Computed values

Compound  Case  Functional  Remark  -1/-2 CTL relative to the Si$_{0.5}$Ge$_{0.5}$ VBM [eV]
V_Ge near the SiO$_{2}$/Si$_{0.5}$Ge$_{0.5}$(001) interface with Si$_{0.5}$Ge$_{0.5}$ coherently strained to Si  at a depth of 9.1 Å in the Si$_{0.5}$Ge$_{0.5}$ from interface 2, with 2 Ge + 2 Si as nearest neighbors  r2SCAN meta-GGA  one site in one model; a nearby site is lower; a lower state of another sort isn't counted; not converged with the cell's size; the same calculation in HSE06 missed its lab check  0.34